According to PBE+D3(BJ), a (101̄0) slab of Ge₃Sn (No. 164) (7.2 Å slab, dangling bonds saturated with H) has an electron affinity of 3.85 eV. At the DFT-PBEsol level, the (110) surface of CaV2O6 (C2/m) (13.8 Å film) shows an electron affinity of 4.89 eV. At the DFT-PBE level, a (112̄0) slab of GaAlN₂ (No. 156) (film thickness 9.4 Å) shows an electron affinity of 3.43 eV. According to r²SCAN+D3(BJ), a two-dimensional crystal of Sb₂S₃ (No. 62) (1L nanosheet) has an electron affinity of 4.13 eV. At the PBE0@PBE level, a two-dimensional crystal of Hf₂ZrSe₆ (No. 162) (1L nanosheet) shows an electron affinity of 4.36 eV. At the DFT (LDA) level, the (100) surface of TiO2-II (Pbcn) (9.2 Å film) shows an electron affinity of 5.56 eV. Experiment gives TiO2 (phase not stated) an electron affinity of 4.1 eV (from conduction band minimum versus vacuum). According to DFT (LDA), a two-dimensional crystal of MnGeCl₆ (No. 146) (1L nanosheet) has an electron affinity of 5.50 eV. According to PBE0@PBE, a sheet of CdTeMoO6 (P-421m) (1 layer) has an electron affinity of 3.86 eV. At the DFT-PBE level, a (010) slab of In₃PAsSb (No. 44) (film thickness 4.4 Å) shows an electron affinity of 3.79 eV. At the rVV10 level, a sheet of Sn3SiS8 (C2/m) (2 layers) shows an electron affinity of 5.49 eV. At the DFT-HSE06 level, a two-dimensional crystal of SiAs shows an electron affinity of 3.45 eV. According to rev-vdW-DF2, a (112̄0) slab of In₂AlP₂As (No. 156) (film thickness 8.3 Å) has an electron affinity of 4.19 eV. According to DFT-r2SCAN, a (110) slab of BaSrBiCl (No. 123) (film thickness 9.9 Å) has an electron affinity of 2.50 eV. According to DFT (LDA), a sheet of rhombohedral Sb2Se3 (R-3m) (3 layers) has an electron affinity of 5.34 eV. When Sb2Se3 (Pnma) is measured, the electron affinity is 4.15 eV. According to MS2, the (11-20) surface of Ga3PAsSb (P3m1) (8.1 Å film) has an electron affinity of 4.08 eV. At the DFT-r2SCAN level, a sheet of Bi2Te2S shows an electron affinity of 4.52 eV. At the HSE06@PBE level, a two-dimensional crystal of BiSbI₆ (No. 146) (number of layers: 2) shows an electron affinity of 3.70 eV. At the HSE06@PBE level, a (100) slab of o-HfO₂ (No. 29) (film thickness 7.8 Å) (remark: doubtful: a label or description may not fit the structure that was computed) shows an electron affinity of 2.53 eV. Experiment gives HfO2 (phase not stated) an electron affinity of 2.5 eV. At the DFT-PBE level, a (112̄0) slab of MgSnBi₂ (No. 160) (film thickness 9.7 Å) shows an electron affinity of 4.28 eV. At the PBE+D3(BJ) level, a two-dimensional crystal of HfPt₂S₆ (No. 12) (1L nanosheet) shows an electron affinity of 4.76 eV. According to DFT-r2SCAN, a (001) slab of PbWS₄ (No. 88) (film thickness 15.5 Å) has an electron affinity of 5.25 eV. According to SCAN, a (010) slab of Al₃PAs₂ (No. 9) (film thickness 6.0 Å) has an electron affinity of 5.16 eV. At the vdW-DF-cx level, a (100) slab of SnGeO₄ (No. 65) (film thickness 6.5 Å) shows an electron affinity of 7.05 eV. At the LAK level, the (11-20) surface of LaBiS3 (P3m1) (4.6 Å film) shows an electron affinity of 3.79 eV.